Compound	Case	Method	Net spin on all the B atoms [electrons]	Net spin on all the Mn atoms [electrons]	Net spin on all the N atoms [electrons]
c-boron nitride	Mn(B), charge state +2, S = 1, approximately Td symmetry	PBEsol on HSE06 geometries	0.18	1.84	-0.02